surface reaction SiH3Cl(ads) → SiH2Cl(ads) + H(ads) on NiSi(111) (Ni/Si termination, Ni precoverage 7.8 nm⁻²), 1.16 nm² surface supercell | rev-vdW-DF2 (remark: this method missed its lab check on clean surfaces' barriers; an adsorbed state may be short-lived; the saddle is mainly another motion than the bond's breaking) | activation energy of the reverse reaction from the separately adsorbed products 0.98 eV
CH3CH2OH* → CH3CH2O* + H* on Ru(0001) precovered with 2.9 CH2CHCH2/nm², 1.02 nm² surface supercell | RPBE//rev-vdW-DF2 | activation energy of the reverse reaction from the separately adsorbed products 1.04 eV